Task: estimate the B3LYP-D4/C-PCM with no outer waters result for aqueous [TaOF4(OH)]²⁻ (octahedral, singlet).
Answer: O–H distance for the bond involving the most positive hydrogen atom 0.969 Å, zero point energy E_ZP 59.2 kJ mol⁻¹ and CN of Ta 6

Q: What does B3LYP-D4/C-PCM with no outer waters give for aqueous-phase [Bi(NO3)(H2O)7]2+ (square antiprismatic, singlet, ligand bound by 1 O; ligand, in any protonation state: nitrate)?
A: The O–H distance for the bond involving the most positive hydrogen atom is 0.973 Å, the zero point energy E_ZP is 489.3 kJ mol⁻¹ and the CN of Bi is 8.

Task: estimate the B3LYP-D4/C-PCM with no outer waters result for aqueous [HfF(OH)3(H2O)2] (distorted octahedral, singlet).
Answer: O–H distance for the bond involving the most positive hydrogen atom 0.971 Å, zero point energy E_ZP 224.1 kJ mol⁻¹ and CN of Hf 6

Q: What does B3LYP-D4/C-PCM with no outer waters give for C4H8NO4⁺ in aqueous solution (singlet, protonated at amine N and carboxyl O ×2; ligand, in any protonation state: L-aspartate)?
A: The O–H distance for the bond involving the most positive hydrogen atom is 0.977 Å and the zero point energy E_ZP is 359.2 kJ mol⁻¹.

Q: What does B3LYP-D4/C-PCM with no outer waters give for aqueous [ZnF(OH)(H2O)3] (trigonal bipyramidal, singlet)?
A: The O–H distance for the bond involving the most positive hydrogen atom is 0.971 Å, the zero point energy E_ZP is 224.8 kJ mol⁻¹ and the CN of Zn is 5.

Q: What does B3LYP-D4/C-PCM with no outer waters give for the aqueous species Fe(C3H2O4)2(H2O)2⁻ (octahedral, sextet, ligand bound by 4 carboxyl O; ligand, in any protonation state: malonate)?
A: The O–H distance for the bond involving the most positive hydrogen atom is 0.972 Å, the zero point energy E_ZP is 414.6 kJ mol⁻¹ and the CN of Fe is 6.

Task: estimate the B3LYP-D4/C-PCM with no outer waters result for the water-solvated [MoO2(C3H3O4)(OH)(H2O)] complex (distorted octahedral, singlet, ligand bound by 2 carboxyl O, protonated at carboxyl O; ligand, in any protonation state: malonate).
Answer: O–H distance for the bond involving the most positive hydrogen atom 0.978 Å, zero point energy E_ZP 292.7 kJ mol⁻¹ and CN of Mo 6

Task: estimate the B3LYP-D4/C-PCM with no outer waters result for the water-solvated [Si(C6H5O2)2(OH)2] complex (tetrahedral, singlet, ligand bound by 2 phenolic O, protonated at phenolic O ×2; ligand, in any protonation state: catecholate).
Answer: O–H distance for the bond involving the most positive hydrogen atom 0.969 Å, zero point energy E_ZP 598.2 kJ mol⁻¹ and CN of Si 4